Computed values

When a Zn atom (bonded to 4 O; to 5 O without the defect; 1.90 Å from the defect) at an O vacancy (charge 0; the missing O was bonded to 1 Ga and 2 Zn; nearest metals Zn at 1.4 Å, Ga at 1.7 Å, Zn at 1.9 Å, Ga at 3.1 Å and Ga at 3.4 Å) in amorphous ternary oxide containing gallium and zinc in a mole ratio of 1 to 1 is calculated with LAK on r2SCAN geometries (remark: such values missed their lab check; a learned potential made the glass), the ⁶⁷Zn NMR quadrupolar coupling parameter C_Q is -10.9 MHz. When a Zn atom (bonded to 4 O; 3.87 Å from the defect) at an O vacancy (charge 0; the missing O was bonded to 2 In and 1 Zn; nearest metals In at 2.0 Å, In at 2.1 Å, Zn at 2.6 Å, Zn at 2.8 Å and Zn at 3.4 Å) in amorphous ternary oxide containing indium and zinc in a mole ratio of 1 to 3 is calculated with HSE06 on r2SCAN geometries (remark: such values missed their lab check; a learned potential made the glass; it may ionize in a larger cell), the ⁶⁷Zn NMR quadrupolar coupling parameter C_Q is -39.1 MHz.